Simulation summary

According to r2SCAN+rVV10, MoOCl4 adsorbed on Si(100)-(2×1):H with one H per dimer atom (surface cell area 1.18 nm²) (remark: an electron probably moves on adsorption) has a shortest distance from the molecule's Mo to the surface's H of 2.23 Å.